At the optB88-vdW on rev-vdW-DF2 geometries level, an ordered monolayer of the phosphonic acid C18H39O3P (R-PO(OH)2 → RPO3H* + H*, R = octadecyl, H* on a surface anion) on clean rutile GeO₂(110) slab (remark: this kind of calculation missed its lab check; sensitive to the slab's thickness; at one density or more, not every molecule is bonded to the surface; at one density or more, protons moved, so the layer isn't quite the equation's product) shows a grafting density giving the lowest per-molecule energy (of 2.8, 3.74 and 4.2) of 2.80 molecules/nm². At the RPBE//rev-vdW-DF2 level, the reaction Ti(N(CH3)2)3(Cp)* → Ti(cyclo[CCHCHCHCH])(N(CH3)2)3* + H* on Si-terminated C54-TiSi2(111) precovered with 4.4 I per nm² (1.82 nm² of surface per periodic cell) (remark: the layer rearranges into a higher form than its reference, and a lower one may exist; the reactant is unbound in this method, so this means little) shows a reaction barrier measured from the adsorbed reactant of 2.90 eV. At the PBEsol ΔSCF on r2SCAN+rVV10 geometries level, an F atom (bonded to Ta of the surface; one of 4 alike) of reacted SF4 (split into S (on Ta) and 4 × F (on Ta)) on bare cubic TaN(100), distorted (coverage 0.65 per nm²) (remark: not checked against measurements; the thin slab distorts; the surface is metastable, as it has a lower form; the slab is probably too thin, so it may be 0.4 eV off; other products may be lower) shows a ΔEB(F 1s) + Φ(adsorbate-free surface), relative to the average over 4 F bonded to S in gaseous SF₄ of -6.22 eV. According to HSE06 on r2SCAN geometries, an O atom (bonded to 3 In at 2.15 to 2.19 Å) in indium zinc oxide (amorphous, 2 In per 1 Zn) (quenched structure 7, no defects) (remark: such values missed their lab check; a learned potential made the glass) has a ¹⁷O quadrupolar coupling constant C_Q of 3.15 MHz. According to rev-vdW-DF2 on r2SCAN+rVV10 geometries, the reaction Mg-O + NH3 → Mg-NH2 + H-O of one molecule with one Mg-O bond in vitreous CaMgSi₂O₆ (at one 2.01 Å bond picked for a low transition state, with the attacked Mg bonded to 4 O, and the leaving O to 1 Si, 2 Mg and 1 Ca at angles of 87°, 113° and 126° to the bond) (remark: not checked against measurements; a learned potential made the glass; other bonds change too; the search is unsure in glasses with a metal) has a pre-reactive complex energy relative to the separated reactants (free molecule and empty glass) of -0.35 eV. According to PW6B95-D3(BJ)//ωB97X-D3(BJ), the gas-phase protolysis SiHCl3 + (CH3)3CNH2 → SiHCl2NHC(CH3)3 + HCl has an enthalpy change from reactants to products at 298 K of 16.0 kJ/mol. According to rev-vdW-DF2 with spin-orbit coupling, a bilayer of GaSe-type Ga2SSe (S-Ga-Ga-Se from the bottom) on PtSe2 in AbC AbbA stacking (atomic planes listed from the bottom, A/B/C for anions, layers strained to share one in-plane unit cell) (remark: not checked against measurements) has a VBM relative to the vacuum level above (at 0.24 of the way from Γ to K) of -5.205 eV, a contribution of layer 1 from the bottom to the valence band maximum of 80 %, a contribution of layer 2 from the bottom to the valence band maximum of 20 %, a vacuum-aligned CBM (top-side vacuum, 0.48 of the way from Γ to M) of -4.118 eV, a projected weight of the lowest-energy conduction band state on layer 1 from the bottom of 94 % and a projected weight of the lowest-energy conduction band state on layer 2 from the bottom of 6 %. At the ωB97M-V/SMD//B3LYP-D4 with no outer waters level, [La(C₃H₃O₄)(H₂O)₈]²⁺(aq) (tricapped trigonal prismatic, singlet, ligand bound by 1 carboxyl O, protonated at carboxyl O; ligand, in any protonation state: malonate) shows an ε_HOMO of -10.461 eV, an E_LUMO (possibly a diffuse state) of 0.287 eV, a ΔE_solv (continuum model) of -918.6 kJ/mol and a μ (center-of-mass origin) of 17.06 D. At the r2SCAN+rVV10//rev-vdW-DF2 level, the reaction dmap* → CH3N(CH2)CH2CH(CH3)O* + H* on Al/Cu-terminated θ-CuAl2(101) (dmap: 1-dimethylamino-2-propoxide) (remark: the same calculation in rev-vdW-DF2 missed its lab check) shows a reaction barrier measured from the adsorbed reactant of 1.48 eV. At the RPBE + harmonic transition-state theory on rescaled rev-vdW-DF2 geometries and vibrations level, the outward F diffusion step at the Ti₅Si₃(0001) surface terminated by Si and Ti (F adlayer at 4.2 at./nm² (2 at./cell), only the most weakly held atom starting below the surface, from its energetically preferred site within a depth of 2.15 Å to its preferred surface site) (remark: not checked against measurements; run without spin, though it may be magnetic; the saddle leads to a state with another adatom moved) shows a log₁₀ k (T = 200 °C, k in s⁻¹) of 6.9, a log₁₀ k (T = 300 °C, k in s⁻¹) of 7.9 and a log₁₀ k (T = 400 °C, k in s⁻¹) of 8.6. At the HSE06 ΔSCF on r2SCAN+rVV10 geometries level, a C atom (bonded to H, N and C; one of 2 alike) of intact adsorbed pyridine on hydroxylated hexagonal La₂O₃(0001) with a surface OH concentration of 10.0 × 10¹⁴ cm⁻² (coverage = 0.83/nm2) (remark: its lab check passed, but had no case like this; one of several forms of this termination; the surface is metastable, as it has a lower form; a little less sure, as it converged slowly) shows a C 1s binding energy (referenced to the vacuum level of the adsorbate-free surface, calibrated to one measured line) of 290.35 eV. At the PBE0-D3(BJ)//ωB97X-D3(BJ) level, gaseous Mo(CH3S)Cl3 (remark: the singlet is spin-contaminated, so the true gap may be twice this) shows a singlet–triplet gap (ES − ET) of 25.5 kJ/mol. At the r2SCAN molecular dynamics level, the recoil ejection of AlBr from the surface of initially clean Al(111) with 3.6 Br atoms added per nm² (AlBr with 6 Al-Al bonds to the surface given 2.862 eV of translational energy straight out along the normal, its Al starting 2.35 Å under the highest atom, single run in a 0.83 nm² cell at 0 K) shows a sphere-integrated magnetic moment on the AlBr fragment after 23.44 fs of 0.00 Bohr magnetons, a sphere-integrated magnetic moment on the AlBr fragment after 46.82 fs of 0.00 Bohr magnetons, a sphere-integrated magnetic moment on the AlBr fragment after 74.09 fs of 0.00 Bohr magnetons, a sphere-integrated magnetic moment on the AlBr fragment after 105.25 fs of 0.00 Bohr magnetons, a sphere-integrated magnetic moment on the AlBr fragment after 152 fs of 0.00 Bohr magnetons and a sphere-integrated magnetic moment on the AlBr fragment after 222.13 fs of 0.00 Bohr magnetons. According to r2SCAN with a full core hole, an O atom (neighbours Ga at 1.89 Å (which has 4 O), Ga at 1.89 Å (4 O), Ga at 1.98 Å (5 O)) in amorphous In-Ga oxide (In:Ga = 1:1) (defect-free, quenched sample 7, 1 eV broadening, energy scale calibrated to ZnO's measured peak) (remark: not checked against measurements; a learned potential made the glass) has an O K-edge σ_abs at peak 1 of 2 of 1.29 Mb and a σ_peak (O K-edge, 2nd of 2 peaks) of 0.93 Mb. At the DFT (r2SCAN) level, an additional He atom in a-WSi₂ (in one cell, at the highest saddle of the easiest endless path, with nearby atoms Si 1.68, Si 2.10, W 2.92 Å away) (remark: a learned potential made the glass) shows a He Bader charge of -0.15 e, an approx. partial volume V_He of 13.1 Å3 and a maximum host-atom displacement (Si atom) of 0.60 Å. At the rev-vdW-DF2 level, a 3-atom Nb cluster on α-cristobalite SiO2(101) with 4.9 F per nm² (lowest form found, unreacted with the surface) (remark: the same calculation in r2SCAN+rVV10 missed its lab check; a much lower form may have been missed; rests on an intact structure that is metastable against reacting with the surface; the flat form isn't level) shows an average adatom–adatom binding energy per atom of the cluster, isolated-adatom reference (positive = attractive) of 3.37 eV, a binding energy of one atom to the rest of the adsorbed cluster, relative to an isolated adatom (positive if bound) of 4.97 eV and an excess energy per atom relative to the bulk metal of 3.52 eV. According to DFT (r2SCAN), the Ca-Cl pair (Ca(Al)–Cl(O)) in alpha-Al₂O₃ (space group No. 167) (net charge 0 e) (remark: such values missed their lab check) has an initial-state chemical shift of the oxygen 1s binding energy for one atom 4.0 Å from the centre of the defect, referenced to the perfect lattice of 0.13 eV, an initial-state chemical shift of the oxygen 1s binding energy for one atom 4.3 Å from the centre of the defect, referenced to the perfect lattice of -0.34 eV, an initial-state chemical shift of the oxygen 1s binding energy for one atom 4.8 Å from the centre of the defect, referenced to the perfect lattice of 0.31 eV and an initial-state chemical shift of the oxygen 1s binding energy for one atom 5.1 Å from the centre of the defect, referenced to the perfect lattice of -0.42 eV. According to ωB97M-V/SMD//B3LYP-D4, NH₃-mediated Si–O bond hydrolysis in Si(OSiH₃)(OH)F–OSiH₃ (SiO₂ cluster model) in water (extra explicit waters: 3, etchant: 1 M, mechanism: associative) (remark: this method missed its lab check) has a gas-phase electronic contribution to the activation free energy at 25 °C of -10.8 kJ/mol, a continuum solvation contribution to the Gibbs energy of activation at 25 °C of -21.8 kJ/mol, a ΔZPVE term in ΔG‡ (25 °C) of 16.9 kJ/mol, a thermal enthalpy contribution to ΔG‡ at 25 °C of -6.0 kJ/mol and an entropic barrier −TΔS‡ at 25 °C of 69.8 kJ/mol. According to HSE06 ΔSCF on r2SCAN+rVV10 geometries, a surface Hf atom (bonded to 6 O, and to O of the adsorbate; 3.1 Å below the adsorbate-free surface's top heavy atom) beside intact adsorbed SOCl2 on a-HfO₂ functionalized with OH at 6.7 groups/nm² (coverage = 0.84/nm2) (remark: its lab check passed, but had no case like this; one small patch, and a learned potential made the glass; its calibration, in a metal, may not carry over; at best metastable, as a reacted form is lower; less sure for a transition metal in a compound) has a Hf 4f7/2 binding energy (referenced to the vacuum level of the adsorbate-free surface, calibrated to one measured line) of 20.93 eV. At the HISS level, oxygen vacancy with 2 incorporated hydrogen atoms near the interface of amorphous HfO₂ on amorphous SiO₂ (within non-crystalline SiO₂, 0.8 Å from interface no. 1) (remark: one site in one model; a metastable level in HSE06; the same calculation in HSE06 missed its lab check) shows a Fermi level above the amorphous HfO₂ VBM at which charge states +2 and +1 have equal formation energy of 5.32 eV and a Fermi level above the amorphous HfO₂ VBM at which charge states +1 and 0 have equal formation energy of 1.82 eV. According to transition-state theory with Eckart tunneling on PBE0-D3(BJ)//ωB97X-D3(BJ), the protonolysis reaction HfI₄(g) + HBr(g) → HfBrI₃(g) + HI(g) (remark: the same calculation in ωB97M-V missed its lab check on rates) has a log10 k at 100 °C (high-pressure limit, k in cm³ molecule⁻¹ s⁻¹) of -14.2, a log10 k at 200 °C (high-pressure limit, k in cm³ molecule⁻¹ s⁻¹) of -13.7, a log10 k at 300 °C (high-pressure limit, k in cm³ molecule⁻¹ s⁻¹) of -13.4 and a log10 k at 400 °C (high-pressure limit, k in cm³ molecule⁻¹ s⁻¹) of -13.2. According to rev-vdW-DF2//r2SCAN+rVV10, the etch step Br2(g) → Br (on 1 S) + Br (on 2 Zn) (Br2 breaking its Br-Br bond) on clean zincblende ZnS(110) (simulation cell with a 1.22 nm² cross-section parallel to the surface) (remark: not checked against measurements; a lower path may exist) has a ΔE‡ relative to the adsorbed state of 0.43 eV, an ETS − E_separated reactants of -0.37 eV and a barrier height for the reverse reaction of 0.04 eV. At the harmonic transition-state theory on optB88-vdW//rev-vdW-DF2 level, the elementary step HBr(ads) + O(ads) → OH(ads) + Br(ads) on Mo/Si-terminated tetragonal MoSi₂(110) (remark: the same calculation in rev-vdW-DF2 missed its lab check on barriers) shows a log10(kf/s⁻¹) at 200 °C, per site at unit coverages of 10.2, a log10(kf/s⁻¹) at 300 °C, per site at unit coverages of 10.5, a log10(kf/s⁻¹) at 400 °C, per site at unit coverages of 10.8 and a log10 of the reverse reaction rate per site in s⁻¹ at unit coverages and 300 °C of 4.4. According to DFT (r2SCAN), defect complex of an oxygen vacancy and an added sulfur atom near the a-ZrO₂/a-Al₂O₃ heterointerface (within non-crystalline Al₂O₃, 0.1 Å from interface no. 1) (remark: one site in one model; shallow levels aren't counted; the passivant doesn't stay bonded at the defect; includes a wider rearrangement of the stack; a more oxidized form may be more stable) has an equilibrium charge state for EF = E_VBM of a-ZrO₂ of 6 e and a thermodynamically stable charge state for EF at the a-ZrO₂ CBM of 0.00 e. According to optB88-vdW//rev-vdW-DF2, HI* dissociation into H* and I* on O-precovered, Si-terminated tetragonal WSi₂(112) (14.5 O/nm²) (1.24 nm² of surface per periodic cell) (remark: the same calculation in rev-vdW-DF2 missed its lab check on clean surfaces' barriers; the surface itself rearranges; the layer has a lower arrangement that the search missed; the barrier may be too high, as the path starts above the reactants' lowest state; the layer rearranges into a higher form than its reference, and a lower one may exist; may include a further rebuilding of the surface) has a reaction barrier measured from the adsorbed reactant of 2.17 eV. At the r2SCAN + T-matrix and Boltzmann transport level, Se-site N in cubic SeZn (charge state -1, free-carrier scattering neglected, defect concentration 1 × 10²⁰ cm⁻³, T = 300 K, RTA) (remark: this method missed its lab check on dopants that give free carriers; the defect's scattering is probably a little low) shows a cut-off frequency below which phonon modes account for 50% of the lattice heat conduction of 1.3 THz and a phonon mean-free-path threshold below which 50% of heat conduction occurs of 140 nm. At the harmonic transition-state theory on optB88-vdW//rev-vdW-DF2 level, the reaction CH3CCH2* → CH3CCH* + H* on Al-terminated Ni2Al3(10-11) (remark: the same calculation in rev-vdW-DF2 missed its lab check on barriers) shows a base-10 logarithm of the forward reaction rate constant in s⁻¹ at 200 °C of 8.5, a base-10 logarithm of the forward reaction rate constant in s⁻¹ at 300 °C of 9.3, a base-10 logarithm of the forward reaction rate constant in s⁻¹ at 400 °C of 9.9 and a log10 of the reverse reaction rate per site in s⁻¹ at unit coverages and 300 °C of 4.2. According to r2SCAN+rVV10, an O atom (in O2; bonded to O, and to N of the surface) of reacted O2 (split into O (on N) and O (on Si)) on amorphous Si₃N₄ terminated with 4.3 F and 4.3 NH per nm² (coverage = 0.86/nm2) (remark: one small patch, and a learned potential made the glass; the surface is metastable, as it has a lower form; other products may be lower) has an oxygen–oxygen bond length of 1.59 Å, an O–N(surf) bond length of 1.33 Å and a vertical offset Δz from the highest non-H atom of the pre-adsorption surface of 0.0 Å. According to optB88-vdW//rev-vdW-DF2, CH₂ on the (111) surface of iridium precovered with 7.8 chlorine atoms per nm² (1.03 nm² of surface per periodic cell) (remark: the same calculation in rev-vdW-DF2 missed its lab check on clean surfaces; the layer rearranges into a higher form than its reference, and a lower one may exist; the search may have missed a lower arrangement of the layer) has a formation energy relative to CH₄(g) and H₂(g) of 1.37 eV. According to DFT (r2SCAN), an In atom (bonded to 5 O at 2.06 to 2.30 Å) in indium zinc oxide (amorphous, 1 In per 2 Zn) (quenched structure 4, no defects) (remark: such values missed their lab check, which had only other elements; a learned potential made the glass) has a ¹¹⁵In NQCC (C_Q) of 178 MHz and a η (EFG) of 0.30. According to r2SCAN ΔSCF on r2SCAN+rVV10 geometries, a C atom (bonded to H and 2 C, and to Co of the surface; one of 2 alike) of intact adsorbed CpH on clean CoSi₂(111) with the surface stacking sequence Si/Co/Si (coverage = 0.91/nm2) (remark: not checked against measurements) has a core-level C 1s binding-energy shift (relative to C bonded to H and 2 C in gaseous CpH, C-C 1.35 to 1.46 Å, after adding the adsorbate-free surface's work function) of -1.04 eV, an initial-state part of the C 1s shift (relative to C bonded to H and 2 C in gaseous CpH, C-C 1.35 to 1.46 Å, after adding the adsorbate-free surface's work function) of 2.16 eV and a final-state (screening) part of the C 1s shift (relative to C bonded to H and 2 C in gaseous CpH, C-C 1.35 to 1.46 Å, after adding the adsorbate-free surface's work function) of -3.20 eV. According to DFT (r2SCAN), a Zn atom (bonded to 4 O; 3.94 Å from the defect) at interstitial H (charge -1; as H on metal; nearest metals Zn at 1.6 Å, Zn at 2.0 Å, Zn at 3.2 Å, Ga at 3.2 Å and Zn at 3.5 Å) in gallium zinc oxide (amorphous, 1 Ga per 1 Zn) (remark: such values missed their lab check; a learned potential made the glass; usually not the lowest form at this charge) has a ⁶⁷Zn quadrupolar coupling constant C_Q of 19.2 MHz and a η (EFG) of 0.84.